[r2SCAN] InGaTeSe [P2/m], ε_[001] = +1.6%, uniaxial: longest Se–neighbour distance in the first coordination sphere = 3.233 angstrom, mean ε_trans = -0.413 %
[PBE] CsRbSc₂Se₄ [C2/m], ε_[001] = -1.5%, uniaxial: longest Se–neighbour distance in the first coordination sphere = 2.780 angstrom, mean ε_trans = 0.371 %
[PBEsol] BaAg2TiSe4 [I222], -1% biaxial strain in the (010) plane: longest Se–neighbour distance in the first coordination sphere = 2.524 angstrom, out-of-plane strain normal to (010) = 1.295 %
[PBE] Al₂SeS [Pmn2₁]: longest Se–neighbour distance in the first coordination sphere = 2.465 angstrom
[rev-vdW-DF2] Sn₈S₃Se₃Te₂ [Pm], ε_[100] = -3%, uniaxial: longest Se–neighbour distance in the first coordination sphere = 2.854 angstrom, mean ε_trans = 0.916 %
[r2SCAN] Cd₃Zn₂S₃Se₂ [Cm], ε_[001] = +0.75%, uniaxial: longest Se–neighbour distance in the first coordination sphere = 2.660 angstrom, mean ε_trans = -0.218 %
[PBE+D3(BJ)] HfTaSe₄ [P2/m], +1.2% biaxial strain parallel to (100): longest Se–neighbour distance in the first coordination sphere = 2.666 angstrom, out-of-plane strain normal to (100) = -0.478 %
[r2SCAN+rVV10] Mo₄SSe₃Te₄ [Pm], ε_[010] = -1.6%, uniaxial: longest Se–neighbour distance in the first coordination sphere = 2.568 angstrom, mean ε_trans = 0.324 %
[rVV10] SnSe [Cmcm], ε_[100] = -1%, uniaxial: longest Se–neighbour distance in the first coordination sphere = 3.064 angstrom, mean ε_trans = 0.312 %
[rev-vdW-DF2] Sn2SSe [Amm2], -0.5% biaxial strain in the (001) plane: longest Se–neighbour distance in the first coordination sphere = 2.952 angstrom, out-of-plane strain normal to (001) = 0.145 %
[PBEsol] GaAsP2Se6 [P21], +1% biaxial strain in the (100) plane: longest Se–neighbour distance in the first coordination sphere = 2.530 angstrom, out-of-plane strain normal to (100) = -0.369 %
[PBEsol] GeSc₂SeTe₃ [Imm2], ε_[001] = -1.5%, uniaxial: longest Se–neighbour distance in the first coordination sphere = 2.866 angstrom, mean ε_trans = 0.118 %
[PBE+D3(BJ)] TaW₃Se₈ [Pmm2], +1.5% biaxial strain parallel to (010): longest Se–neighbour distance in the first coordination sphere = 2.588 angstrom, out-of-plane strain normal to (010) = -0.496 %
[PBE+D3(BJ)] In₄Se₃S [Cm], -1.5% biaxial strain parallel to (100): longest Se–neighbour distance in the first coordination sphere = 2.652 angstrom, out-of-plane strain normal to (100) = 1.168 %
[PBE] MgMnSe2 [Cm], +0.5% biaxial strain in the (001) plane: longest Se–neighbour distance in the first coordination sphere = 2.611 angstrom, out-of-plane strain normal to (001) = -0.599 %
[PBEsol] Pb5Se3Te2 [C2/m], +1% biaxial strain in the (001) plane: longest Se–neighbour distance in the first coordination sphere = 3.115 angstrom, out-of-plane strain normal to (001) = -0.761 %
[PBEsol] Na₂Ge₂Se₅ [Cmcm], ε_[010] = -0.8%, uniaxial: longest Se–neighbour distance in the first coordination sphere = 2.396 angstrom, mean ε_trans = 0.245 %
[rev-vdW-DF2] PtPdSe₄ [P2₁/c], 1.5 GPa: longest Se–neighbour distance in the first coordination sphere = 2.507 angstrom, volume strain εV = -7.618 %
[PBE+D3(BJ)] ZrPtS2Se2 [C2/m], -0.5% biaxial strain in the (100) plane: longest Se–neighbour distance in the first coordination sphere = 2.683 angstrom, out-of-plane strain normal to (100) = 0.454 %
[rev-vdW-DF2] Pd₂Se₃S [P2₁], -0.75% biaxial strain parallel to (001): longest Se–neighbour distance in the first coordination sphere = 2.486 angstrom, out-of-plane strain normal to (001) = 1.781 %
[r2SCAN] Cd₅S₄Se [Cm], +2% biaxial strain parallel to (010): longest Se–neighbour distance in the first coordination sphere = 2.674 angstrom, out-of-plane strain normal to (010) = -1.962 %
[r2SCAN+D3(BJ)] orthorhombic Sb₂Se₃ [Pnma], +3% biaxial strain parallel to (100): longest Se–neighbour distance in the first coordination sphere = 2.834 angstrom, out-of-plane strain normal to (100) = -2.619 %
[PBEsol] MoV₃Se₈ [C2/m], -2.4% biaxial strain parallel to (001): longest Se–neighbour distance in the first coordination sphere = 2.484 angstrom, out-of-plane strain normal to (001) = 0.978 %
[PBEsol] Hf₃ZrSe₈ [Amm2]: longest Se–neighbour distance in the first coordination sphere = 3.333 angstrom
[PBEsol] NaCuHfSe₃ [Pnma], ε_[001] = +2.4%, uniaxial: longest Se–neighbour distance in the first coordination sphere = 2.977 angstrom, mean ε_trans = -0.648 %
[PBEsol] Ge2Bi2SeTe4 [Cm], +2% biaxial strain in the (001) plane: longest Se–neighbour distance in the first coordination sphere = 3.087 angstrom, out-of-plane strain normal to (001) = -0.714 %
[rev-vdW-DF2] Ge4SSe3 [Pm], +0.5% uniaxial strain along [001]: longest Se–neighbour distance in the first coordination sphere = 2.603 angstrom, mean ε_trans = -0.077 %
[PBEsol] Fe3Se4 [C2/m], -0.8% biaxial strain in the (010) plane: longest Se–neighbour distance in the first coordination sphere = 2.514 angstrom
[PBEsol] KFeSe₂ [C2/c], -1.5% biaxial strain parallel to (001): longest Se–neighbour distance in the first coordination sphere = 2.314 angstrom, out-of-plane strain normal to (001) = 0.457 %
[rev-vdW-DF2] SnGeSSe [Pm], -1% biaxial strain parallel to (001): longest Se–neighbour distance in the first coordination sphere = 2.815 angstrom, out-of-plane strain normal to (001) = 0.523 %
[PBE] Cd₃ZnS₂Se₂ [Pm], ε_[010] = +1.5%, uniaxial: longest Se–neighbour distance in the first coordination sphere = 2.675 angstrom, mean ε_trans = -0.493 %
[PBEsol] FeTi₂S₂Se₂ [C2/m], 10 GPa: longest Se–neighbour distance in the first coordination sphere = 2.537 angstrom, volume strain εV = -7.001 %